DFT results

* rubidium oxide (Rb2O) (space group R-3m, No. 166), (10-11)-oriented surface, 10.9 Å film: GGA-PBE E_vac − E_VBM 1.77 eV
* Na2Be2O3(0 0 1) surface (space group P2_1/c, No. 14), 9.8 Å film: HSE06@PBE E_vac − E_VBM 6.03 eV
* ScInN2, thin (110)-oriented layer, about 9 Å thick ({100} on the underlying cubic axes), with Al for the outermost Sc: GGA-PBEsol E_vac − E_VBM 4.36 eV
* InGa2Al2Sb5(11-20) surface (space group R3m, No. 160), 8.9 Å film: GGA-PBE E_vac − E_VBM 4.68 eV
* Li3AlGa2S6 (space group C2), sheet, 3 layers: PBE+D3 E_vac − E_VBM 6.72 eV
* Al4P3As(11-20) surface (space group R3m, No. 160), 3.9 Å film: GGA-PBE E_vac − E_VBM 5.93 eV
* ScInO3(11-20) surface (space group R3c, No. 161), 10.8 Å film: HSEsol E_vac − E_VBM 7.60 eV
* TlSbPBr(11-20) surface (space group R3m, No. 160), 7.9 Å film: GGA-PBEsol E_vac − E_VBM 4.24 eV
* 2H-aluminum phosphide(11-20) surface, 7.7 Å film: GGA-PBEsol E_vac − E_VBM 5.88 eV
* SnGe(10-10) surface (space group P6_3mc, No. 186), 3.7 Å film, hydrogen-capped: GGA-PBE E_vac − E_VBM 4.89 eV
* H4CdZnO4 (space group P2/m), sheet, 2 layers: PBEsol+D3 E_vac − E_VBM 3.98 eV
* Ga3AlN4(0 1 0) surface (space group Cm, No. 8), 6.3 Å film: HSE06@PBE E_vac − E_VBM 6.66 eV
* InGaTe2 (space group P6_3mc, No. 186), free-standing 2D crystal, 2 layers: PBE+D4 (remark: doubtful) E_vac − E_VBM 4.88 eV
* In2GaAlAs4(0 1 0) surface (space group Cm, No. 8), 10.5 Å film: GGA-PBE E_vac − E_VBM 4.99 eV
* tantalum pentoxide (Ta2O5) (space group Pmmn, No. 59), (0 1 0)-oriented surface, 6.5 Å film: PBE0@PBE E_vac − E_VBM 7.20 eV
* hexagonal gallium phosphide(10-10) surface, 10.1 Å film: LDA E_vac − E_VBM 5.43 eV; vs measured: GaP (F-43m): ionisation energy = 6 eV (approximate)